First-principles data

layered hexagonal (held flat) GaN with Lu on 33.3% of the cation sites, clamped to the wurtzite phase's (0001) plane at 0% biaxial strain, one quasi-random Ga32Lu16N48 cell
functional: HSE06 on r2SCAN+rVV10 geometries
remark: not checked against measurements
valence band offset (this phase's VBM minus the wurtzite film's, aligned on the anions): 0.72 eV
bottom of the conduction band relative to that in the wurtzite film after aligning at the anion sites: 0.21 eV